Simulation summary

(100)-oriented matlockite-type SrFCl surface, 8.3 Å thick layer by DFT-PBE -> surface energy γ 0.40 J m⁻²
(11-20)-oriented trigonal As3 Ga1 In2 surface (No. 156), 4.2 Å thick layer by DFT-PBEsol -> surface energy γ 0.47 J m⁻²